amorphous SiBCN with 8 at.% H (Si$_{28}$B$_{24}$N$_{54}$C$_{8}$H$_{10}$ model), one He atom by r2SCAN on r2SCAN+rVV10 geometries (remark: not checked against measurements; the glass is a bond-switching model) -> barrier to permeation (highest point of the easiest path through the glass, relative to the free gas, median over 5 cells) 0.31 eV, barrier to diffusion (highest point of the easiest path through the glass, relative to the lowest site, median over 5 cells) 0.31 eV
compacted SiO$_{2}$ glass, one NO molecule, in the ring of 8 Si and 8 O atoms forming one cell's bottleneck, centred 1.93 Å from the nearest atom of the undisturbed network, closest approach 2.39 Å (O to O) by rev-vdW-DF2 on r2SCAN+rVV10 geometries (remark: not checked against measurements; the glass is a bond-switching model; the search can miss sites where the gas takes an electron or reacts) -> barrier to permeation (highest point of the easiest path through the glass, relative to the free gas) 1.06 eV, barrier to diffusion (highest point of the easiest path through the glass, relative to the lowest site) 1.34 eV
organosilicate glass (SiCOH) with CH3/Si = 2/3 (Si$_{27}$C$_{18}$O$_{45}$H$_{54}$ model), one HCl molecule, bottleneck of one cell, d(center–nearest atom) = 1.64 Å in the unperturbed host, guest–host d$_{min}$ = 1.78 Å for H···O by r2SCAN+rVV10 (remark: not checked against measurements; the glass is a bond-switching model; what the saddle joins is unconfirmed; one of the path's saddles is unconfirmed, so the barrier may be too low; a lower path may be missing; the top is approximate, as no saddle converged) -> barrier to permeation (highest point of the easiest path through the glass, relative to the free gas) 0.11 eV, barrier to diffusion (highest point of the easiest path through the glass, relative to the lowest site) 0.64 eV, zero-point correction to the barrier to permeation 0.06 eV
non-crystalline SiO$_{2}$ with 1 mol of OH per 6 mol of Si (simulation cell Si$_{36}$O$_{75}$H$_{6}$), one CH4 molecule by r2SCAN+rVV10 (remark: not checked against measurements; the glass is a bond-switching model; in some cells counted from a lower form of the glass, or a lower path may be missing) -> barrier to permeation (highest point of the easiest path through the glass, relative to the free gas, median over 5 cells) 0.86 eV, barrier to permeation with zero-point energy (highest point of the easiest path through the glass, relative to the free gas, median over 5 cells) 0.94 eV, barrier to diffusion (highest point of the easiest path through the glass, relative to the lowest site, median over 5 cells) 1.13 eV, barrier to diffusion with zero-point energy (highest point of the easiest path through the glass, relative to the lowest site, median over 5 cells) 1.19 eV
amorphous SiOCN with 11 at.% H (Si$_{40}$O$_{40}$N$_{18}$C$_{10}$H$_{14}$ model), one Ar atom, bottleneck ring of one model cell (8 Si, 1 C, 2 N, 5 O), center-to-nearest-atom distance 2.12 Å in the undisturbed glass, minimum contact distance 2.34 Å (Ar···H) by rev-vdW-DF2 on r2SCAN+rVV10 geometries (remark: not checked against measurements; the glass is a bond-switching model) -> barrier to permeation (highest point of the easiest path through the glass, relative to the free gas) 0.57 eV, barrier to diffusion (highest point of the easiest path through the glass, relative to the lowest site) 0.80 eV
Si$_{22}$C$_{22}$O$_{33}$H$_{66}$ supercell representing low-k OSG (SiCOH) with one terminal methyl per Si, one Xe atom, bottleneck of one cell, d(center–nearest atom) = 1.53 Å in the unperturbed host, guest–host d$_{min}$ = 2.87 Å for Xe···H by PBE0-D3(BJ) on r2SCAN+rVV10 geometries (remark: not checked against measurements; the glass is a bond-switching model; what the saddle joins is unconfirmed; one of the path's saddles is unconfirmed, so the barrier may be too low; a lower path may be missing; the top is approximate, as no saddle converged) -> barrier to permeation (highest point of the easiest path through the glass, relative to the free gas) 0.37 eV, barrier to diffusion (highest point of the easiest path through the glass, relative to the lowest site) 0.55 eV
a-SiOC (9 at.% C, H-free, Si$_{42}$C$_{10}$O$_{64}$ supercell), one Kr atom, closest guest–host pair Kr···O at 2.90 Å, in one cell's bottleneck, bounded by a ring of 12 Si, 1 C and 11 O and centred 2.78 Å from the nearest atom of the glass without the guest by r2SCAN+rVV10 (remark: not checked against measurements; the glass is a bond-switching model) -> barrier to permeation (highest point of the easiest path through the glass, relative to the free gas) 0.07 eV, barrier to diffusion (highest point of the easiest path through the glass, relative to the lowest site) 0.39 eV, zero-point correction to the barrier to permeation 0.01 eV
amorphous ZrO2, one Ne atom, at one cell's bottleneck, in a ring of 5 Zr and 5 O atoms, centred 1.61 Å from the nearest atom of the undisturbed glass, closest contact Ne to O 2.12 Å by rev-vdW-DF2 on r2SCAN+rVV10 geometries (remark: not checked against measurements; a learned potential made the glass; bonds of the glass change) -> barrier to permeation (highest point of the easiest path through the glass, relative to the free gas) 3.31 eV, barrier to diffusion (highest point of the easiest path through the glass, relative to the lowest site) 2.87 eV
HfO$_{2}$ with an amorphous structure, one Ar atom, diffusion bottleneck of a single cell, in an Hf5O5 ring, centered 1.35 Å from the closest atom of the guest-free glass, closest contact d(Ar–O) = 2.39 Å by r2SCAN on r2SCAN+rVV10 geometries (remark: not checked against measurements; a learned potential made the glass; bonds of the glass change; a lower path may be missing) -> barrier to permeation (highest point of the easiest path through the glass, relative to the free gas) 7.21 eV, barrier to diffusion (highest point of the easiest path through the glass, relative to the lowest site) 5.26 eV
Si$_{3}$N$_{4}$ with an amorphous structure, one H2 molecule by PBE0-D3(BJ) on r2SCAN+rVV10 geometries (remark: not checked against measurements; a learned potential made the glass; for the intact gas, which may also react with the glass; in some cells the gas reacts beyond the saddle) -> barrier to permeation (highest point of the easiest path through the glass, relative to the free gas, median over 5 cells) 2.52 eV, barrier to diffusion (highest point of the easiest path through the glass, relative to the lowest site, median over 5 cells) 2.58 eV
hydrogenated amorphous silicon, with 10% H (modelled as H12Si108), one Ar atom, at one cell's bottleneck, in a ring of 16 Si atoms, centred 1.36 Å from the nearest atom of the undisturbed glass, closest contact Ar to H 2.23 Å by PBE0-D3(BJ) on r2SCAN+rVV10 geometries (remark: not checked against measurements; a learned potential made the glass) -> barrier to permeation (highest point of the easiest path through the glass, relative to the free gas) 1.85 eV, barrier to diffusion (highest point of the easiest path through the glass, relative to the lowest site) 1.72 eV
amorphous Ta2O5, one N2 molecule, at one cell's bottleneck, in a ring of 5 Ta and 5 O atoms, centred 1.31 Å from the nearest atom of the undisturbed glass, closest contact N to O 2.41 Å by PBE0-D3(BJ) on r2SCAN+rVV10 geometries (remark: not checked against measurements; a learned potential made the glass; bonds of the glass change) -> barrier to permeation (highest point of the easiest path through the glass, relative to the free gas) 3.68 eV, barrier to diffusion (highest point of the easiest path through the glass, relative to the lowest site) 4.04 eV
phosphosilicate glass with one P to eight Si (modelled as Si32P4O74), one H2O molecule, at one cell's bottleneck, in a ring of 6 Si, 1 P and 7 O atoms, centred 2.32 Å from the nearest atom of the undisturbed glass, closest contact H to O 2.05 Å by r2SCAN+rVV10 (remark: not checked against measurements; the glass is a bond-switching model; one of the path's saddles is unconfirmed, so the barrier may be too low) -> barrier to permeation (highest point of the easiest path through the glass, relative to the free gas) -0.01 eV, barrier to diffusion (highest point of the easiest path through the glass, relative to the lowest site) 0.60 eV, zero-point correction to the barrier to permeation 0.09 eV
Si$_{36}$N$_{22}$C$_{28}$H$_{54}$ model of a-SiCN:H at 39 at% H, one HF molecule by r2SCAN on r2SCAN+rVV10 geometries (remark: not checked against measurements; the glass is a bond-switching model; for the intact gas, which may also react with the glass; in some cells a lower path may be missing, or the barrier is only a lower bound for its path, or the top is approximate, as no saddle converged, or what the saddle joins is unconfirmed) -> barrier to permeation (highest point of the easiest path through the glass, relative to the free gas, median over 5 cells) -0.04 eV, barrier to diffusion (highest point of the easiest path through the glass, relative to the lowest site, median over 5 cells) 0.62 eV
Al$_{2}$SiO$_{5}$ with an amorphous structure, one H2O molecule, closest guest–host pair H···O at 1.35 Å, in one cell's bottleneck, bounded by a ring of 4 Al, 2 Si and 6 O and centred 1.58 Å from the nearest atom of the glass without the guest by PBE0-D3(BJ) on r2SCAN+rVV10 geometries (remark: not checked against measurements; a learned potential made the glass; for the intact gas, which may also react with the glass; a lower path may be missing) -> barrier to permeation (highest point of the easiest path through the glass, relative to the free gas) 1.56 eV, barrier to diffusion (highest point of the easiest path through the glass, relative to the lowest site) 2.66 eV
borophosphosilicate glass with a 3:2:14 molar ratio of boron to phosphorus to silicon (model composition Si$_{28}$B$_{6}$P$_{4}$O$_{75}$), one H2 molecule, bottleneck in one cell, ring of 5 Si + 1 B + 1 P + 7 O, center 2.1 Å from the closest atom of the pristine glass, closest contact d(H–O) = 2.38 Å by PBE0-D3(BJ) on r2SCAN+rVV10 geometries (remark: not checked against measurements; the glass is a bond-switching model) -> barrier to permeation (highest point of the easiest path through the glass, relative to the free gas) 0.23 eV, barrier to diffusion (highest point of the easiest path through the glass, relative to the lowest site) 0.38 eV